Calculated properties

Q: What does RPBE give for Al(Cd) in ordered Cd0.5Hg0.5Se0.5Te0.5 (R3m, #160) (1 in 7) (remark: doubtful: it includes the strain energy of another functional's geometry)?
A: The substitution energy is -0.06 eV.

Task: estimate the WC result for Se(P) in cubic GaP (1 in 16) (remark: doubtful: it includes the strain energy of another functional's geometry).
Answer: substitution energy 0.77 eV

Q: What does DFT-LDA give for Sb(Mo) (site 4 of 4) in ordered MoSSe0.5Te0.5 (P3m1, #156) (1 in 12)?
A: The substitution energy is 4.16 eV.

Task: estimate the PBE+D3 result for Si(Ga) (next to 1 Ga and 3 S) in ordered GaSe0.5S0.5 (P-6m2, #187) (1 in 16) (remark: doubtful: it includes the strain energy of another functional's geometry).
Answer: substitution energy 1.68 eV

Q: What does GGA-PBE give for B substituting for N (next to 6 W) in W3MoN4 (Cm) (1 in 12)?
A: The substitution energy is -1.47 eV.

Q: What does PET-MAD-S 1.6+D3(BJ) (machine-learned potential) give for Li substituting for Hg (site 1 of 4) in CdHg3Te4 (Pmm2) (1 in 12)?
A: The substitution energy is -1.15 eV.

Q: What does PET-MAD-S 1.6+D3(BJ) (machine-learned potential) give for Zn substituting for Al (next to 4 As) in Al5P3As2 (I-4m2) (1 in 25)?
A: The substitution energy is 0.98 eV.

Task: estimate the r²SCAN result for Sb substituting for Te in PtSeTe (P3m1) (1 in 9) (remark: doubtful: it includes the strain energy of another functional's geometry).
Answer: substitution energy -0.22 eV

Q: What does MACE-MPA-0 (machine-learned potential) give for Nb(W) (site 1 of 2) in ReMoW2S8 (Pmm2, #25) (1 in 4) (remark: doubtful: it includes the strain energy of another functional's geometry)?
A: The substitution energy is -0.94 eV.

Q: What does r²SCAN+D3(BJ)-ATM give for F(O) in NbNaO3 (R3c, #161) (1 in 18) (remark: doubtful: it includes the strain energy of another functional's geometry)?
A: The substitution energy is -0.61 eV.

Q: What does GGA-PBE give for Sn substituting for Ga (site 3 of 3) in Ga3AlAs3Sb (P3m1) (1 in 12) (remark: doubtful)?
A: The substitution energy is 0.97 eV.

Task: estimate the MACE-MPA-0+D3(BJ) (machine-learned potential) result for S(Se) in 2H-WSe2 (1 in 16).
Answer: substitution energy -0.52 eV

Q: What does optB88-vdW give for In substituting for Sn in ZrSnSe4 (P2/m) (under -3% of biaxial strain in the (100) plane ({0001} on the underlying hexagonal axes), 1 in 4) (remark: doubtful: it includes the strain energy of another functional's geometry)?
A: The substitution energy is -0.08 eV.

Task: estimate the DFT-LDA result for Ta(Zr) in CuAl2-type NiZr2 (1 in 16) (remark: doubtful: it includes the strain energy of another functional's geometry).
Answer: substitution energy 0.36 eV

Q: What does MACE-MPA-0 (machine-learned potential) give for P(C) in TaCr3CN3 (P3m1, #156) (1 in 4)?
A: The substitution energy is -0.06 eV.

Q: What does MACE-MPA-0+D3(BJ) (machine-learned potential) give for I(Te) in WSeTe (P6_3mc, #186) (1 in 8)?
A: The substitution energy is 0.08 eV.

Q: What does GGA-PBEsol give for Au(Pt) (site 2 of 4) in PtTiSi2 (Pm, #6) (1 in 8)?
A: The substitution energy is 1.33 eV.

Task: estimate the MACE-MPA-0 (machine-learned potential) result for Ru(Co) in AlCo (R-3m, #166) (1 in 16).
Answer: substitution energy -0.23 eV

Q: What does GGA-PBE give for Ti substituting for In in InGaAsSb (R3m) (1 in 7)?
A: The substitution energy is 0.47 eV.

Task: estimate the GGA-PBE result for Se(S) in CuS2 (Pa-3, #205) (1 in 16) (remark: doubtful: it includes the strain energy of another functional's geometry).
Answer: substitution energy 0.21 eV

Task: estimate the PET-OMat-S (machine-learned potential) result for Cd(Mn) (12-fold site) in Mn2Mg2N (Cmmm, #65) (1 in 12).
Answer: substitution energy -1.15 eV

Q: What does r²SCAN give for B substituting for C (site 3 of 3) in Hf3Nb2C5 (C2/m) (1 in 15)?
A: The substitution energy is 0.54 eV.

Q: What does DFT-LDA give for Tc(Re) in ReNCl4 (I4, #79) (1 in 4) (remark: doubtful: it includes the strain energy of another functional's geometry)?
A: The substitution energy is 0.52 eV.

Q: What does PBE+D3(BJ) give for In(Ta) in WTaS4 (P-6m2, #187) (1 in 4)?
A: The substitution energy is 4.21 eV.